DFT results

compound & symmetry & case & method & remark & highest optical phonon frequency at Γ [cm-1] \\
\hline
TaWMo2P4 & Fmm2 & - & PBEsol & without LO-TO splitting & 439 \\
Cs$_{2}$NaInH$_{6}$ & Fm$\bar{3}$m, cubic & 4.5 GPa & r²SCAN+D3(BJ)-ATM & without LO-TO splitting & 1484 \\
BeCdZn$_{2}$S$_{4}$ & Amm2, orthorhombic & - & vdW-DF2 & without LO-TO splitting & 443 \\
V$_{2}$Al & Cmcm, orthorhombic & 3 GPa & PET-OMat-S (machine-learned potential) & without LO-TO splitting & 390 \\
HfZrC & Pmn21 & - & PBEsol & without LO-TO splitting & 618 \\
Fe$_{2}$NiGa & F$\bar{4}$3m, cubic & - & HSE06 & without LO-TO splitting & 255 \\
NbRh$_{3}$Ge$_{2}$ & P4/mmm, tetragonal & - & SevenNet-0 (machine-learned potential) & without LO-TO splitting & 185 \\
β1-trinickel silicide & - & +2% axial strain in the [110] direction & PBEsol & without LO-TO splitting & 335 \\
Y2NBi & P4/nmm & +1% biaxial strain in the (110) plane & PET-OMAD-S (machine-learned potential) & without LO-TO splitting & 496 \\
Ca4BiTe2Br & I4/mmm & at 1 GPa & MACE-MPA-0 (machine-learned potential) & without LO-TO splitting & 177 \\
BaIrPdO$_{6}$ & P312, trigonal & biaxial ε$_{∥}$ = -0.8%, (0001) plane & MACE-MPA-0 (machine-learned potential) & without LO-TO splitting & 612 \\
RbLi2InBr5Cl & P1 & at 1 GPa & r2SCAN & without LO-TO splitting & 296 \\
NiAs-type SnCu & - & +2.4% biaxial strain in (10$\bar{1}$0), no Poisson relaxation & PET-OMAD-S (machine-learned potential) & without LO-TO splitting & 201 \\
Al2InP3 & P6322 & -3.6% biaxial strain in the (10-10) plane & GFN1-xTB (tight binding) & without LO-TO splitting & 341 \\
LuInB$_{2}$O$_{6}$ & R$\bar{3}$, rhombohedral & - & r2SCAN & without LO-TO splitting & 1227 \\
CaMg3H4P4 & P2 & - & MACE-MPA-0 (machine-learned potential) & doubtful: it relaxed to a cell whose proportions differ from the given one's by over 8%; without LO-TO splitting & 2094 \\